Computed values

cluster of 3 Pt atoms on the bare AlN(10-10) surface, most stable structure located, not reacted with the substrate by DFT (PBEsol) (remark: the same calculation in r2SCAN+rVV10 missed its lab check) → binding energy per atom against isolated adatoms (positive if bound) 0.57 eV, energy to detach one atom as an isolated adatom 1.16 eV, energy per atom relative to the bulk metal 1.38 eV
manganese cluster (n = 4) on a graphene support, most stable structure located, not reacted with the substrate by r²SCAN+rVV10 (remark: this method missed its lab check) → binding energy per atom against isolated adatoms (positive if bound) 0.88 eV, energy to detach one atom as an isolated adatom 1.28 eV, binding energy per atom against free atoms (positive if bound) 1.29 eV, energy to split into adsorbed clusters of 2 and 2 atoms 2.02 eV
a 2-atom Mo cluster on α-cristobalite SiO2(101) with 2.4 OSiMe3 and 2.4 OH per nm², lowest form found, unreacted with the surface by DFT (PBEsol) (remark: the same calculation in r2SCAN+rVV10 missed its lab check; an atom lies within the surface; may include a change of the surface itself; rests on an intact structure that is metastable against reacting with the surface) → binding energy per atom against isolated adatoms (positive if bound) 2.45 eV, energy to detach one atom as an isolated adatom 4.90 eV
Sb cluster with 3 atoms on Ru(0001), most stable structure located, not reacted with the substrate by DFT (PBEsol) (remark: the same calculation in r2SCAN+rVV10 missed its lab check) → binding energy per atom against isolated adatoms (positive if bound) 0.07 eV, energy to detach one atom as an isolated adatom 0.12 eV, binding energy per atom against free atoms (positive if bound) 4.98 eV